Calculated properties

tetragonal IrSrBN (space group P4/nmm) by DFT (r2SCAN) -> magnitude of the Ir quadrupole coupling constant 293 MHz, maximum iridium nuclear quadrupole resonance (NQR) frequency 147 MHz, EFG tensor eigenvalue Vzz for B -2.03 ×10²¹ V/m², magnitude of the B quadrupole coupling constant 2.00 MHz, maximum boron nuclear quadrupole resonance (NQR) frequency 0.998 MHz